Computed values

With revTPSS, we obtain for Hf2TaFe8Al (space group P-4m2, tetragonal) an energy of formation of -0.30 eV/atom.

Calculations on Rh2SbTe6 (space group P2_1, monoclinic) with r²SCAN+rVV10 yield an energy of formation of -0.32 eV/atom.